[PBEsol+SOC] Nd2Ni2Al [Immm, orthorhombic]: electronic density of states near the Fermi level (within about 0.2 eV) = 2.701 states/eV per atom, largest local spin magnetic moment μ_spin = 3.044 Bohr magnetons, largest absolute orbital contribution to an atom's magnetic moment = 2.204 Bohr magnetons
[SOGGA] HfAuIn [I4/mmm, tetragonal]: electronic density of states near the Fermi level (within about 0.2 eV) = 0.298 states/eV per atom